Simulation summary

Q: What does DFT-r2SCAN give for an unsupported (100) film with a thickness of 1.68 nm, made of PtSi (Pnma, orthorhombic) (24-atomic-layer slab, both surfaces Si-terminated, unrelaxed spacing of 0.96 Å to the subsurface Pt layer, T = 300 K, transport along [010]) (remark: not checked against measurements)?
A: The ballistic conductance per width (Fermi level shifted by -0.2 eV) is 9.25 G₀/nm, the ballistic conductance per width (Fermi level shifted by -0.1 eV) is 8.23 G₀/nm, the ballistic conductance per width (Fermi level shifted by +0.1 eV) is 7.08 G₀/nm and the ballistic conductance per width (Fermi level shifted by +0.2 eV) is 7.15 G₀/nm.